DFT results

[vdW-DF] NaYF4 (space group R-3m): volume per atom = 14.9 Å³ per atom
[LDA] Ti9Se2(010) (space group Pbam), 15.3 Å thick film (remark: doubtful: it includes the strain energy of another functional's geometry): γ_surf = 1.66 J m-2
[PBEsol] Mn3Ge(111) (space group Pm-3m), 8.3 Å thick film: average nearest-neighbor distance ⟨dNN⟩ = 2.481 Å, slab thickness d between the centres of the outermost atoms = 6.539 Å, shortest interatomic contact = 2.465 Å
[SCAN] Cd5STe4(11-20) (space group R3m), 9.2 Å thick film (remark: doubtful: it includes the strain energy of another functional's geometry): γ_surf = 0.25 J m-2
[PBEsol] InGaAs2 (space group P3m1), (11-20) surface, 8.3 Å film: average nearest-neighbor distance ⟨dNN⟩ = 2.483 Å, slab thickness d between the centres of the outermost atoms = 6.981 Å, shortest interatomic contact = 2.414 Å
[PET-MAD-S 1.6 (machine-learned potential)] La3AgAu3Sn4 (space group Cm): shear modulus (VRH average) = 31.10 GPa, isotropic Young's modulus in the Voigt–Reuss–Hill (VRH) scheme = 80.92 GPa, Γ-point frequency of the computational cell's topmost phonon branch = 169.2 1/cm, ΔH_mix relative to La3Ag4Sn4 (C2/m) and La3Au4Sn4 (C2/m) = -5.771 meV/atom
[PBE] Li3ZnSn(11-20) (space group R3m), 6.8 Å thick film: average nearest-neighbor distance ⟨dNN⟩ = 2.721 Å, slab thickness d between the centres of the outermost atoms = 5.344 Å, shortest interatomic contact = 2.601 Å
[MACE-MPA-0 (machine-learned potential)] GaAlNP (space group R3m), Va_Al^×, supercell size: 28 atoms, reference: pure elements: defect formation energy = 3.26 eV
[LDA] B1 PbTe(001), 19.3 Å thick film (remark: doubtful: it includes the strain energy of another functional's geometry): γ_surf = 0.29 J m-2
[r2SCAN] IrPt (space group R-3m), Ag_Pt, 1 in every 16 substituted: DOS near EF (about ±0.4 eV) = 1.224 states/eV per atom
[rev-vdW-DF2] PbBrI (space group R3m), sheet, 2 layers (remark: doubtful): ionisation energy = 6.96 eV
[rev-vdW-DF2] Hf3ZrS5Se3 (space group Pm), atomically thin sheet, number of layers: 2: electron band mass = 0.36 mₑ
[HSE06@PBE] PbPTe3, As substituting for P in a sheet, 1 in 6: ionisation energy = 5.50 eV
[LDA] HfNbW4Zr2Si8 (space group Pm) (remark: doubtful: it includes the strain energy of another functional's geometry): enthalpy of formation = -0.42 eV/atom
[EAM (force field)] η2-AlCu(100), 15.9 Å thick film: γ_surf = 1.60 J m-2
[LDA] molybdomenite (PbSeO3) (remark: doubtful: it includes the strain energy of another functional's geometry): enthalpy of formation = -1.28 eV/atom; vs measured: formation enthalpy -1.114 eV/atom (monoclinic, 298 K)